At the rev-vdW-DF2 level, SiH2I2/NiSi(111) (Ni/Si termination, acac precoverage 1.9 × 10¹⁴ cm⁻²) (1.54 nm² cell, acac: acetylacetonate) shows a net Bader charge on the adsorbate of -0.02 e, a work function change on adsorption of 0.28 eV and a highest harmonic wavenumber of the adsorbate of 2251 cm-1.
According to rev-vdW-DF2, CoH(PF3)4 adsorbed on (100)-oriented, Co/Si-terminated CoSi after prior adsorption of 2.6 PF3 per nm² (slab cell with a surface area of 1.56 nm²) has a net Bader charge on the adsorbate of -0.12 e, a work function change on adsorption of -0.29 eV and a highest harmonic wavenumber of the adsorbate of 1834 cm-1.
According to r²SCAN+rVV10, HCOOH adsorbed on amorphous HfO2 with 6.7 F per nm² (not dissociated, surface concentration 0.84E14 cm-2) (remark: one small patch, and a learned potential made the glass; the surface is metastable, as it has a lower form; at best metastable, as a reacted form is lower in r2SCAN+rVV10; a bond of the surface opens) has a net Bader charge on the adsorbate of 0.05 e and a vacuum level shift on adsorption of -0.03 eV.
According to r²SCAN+rVV10, ZnEt2 adsorbed on bare amorphous Al2O3 (coverage 0.90 per nm², intact) (remark: one small patch, and a learned potential made the glass; at best metastable, as a reacted form is lower in r2SCAN+rVV10; a bond of the surface opens) has a net Bader charge on the adsorbate of -0.05 e and a vacuum level shift on adsorption of -0.38 eV.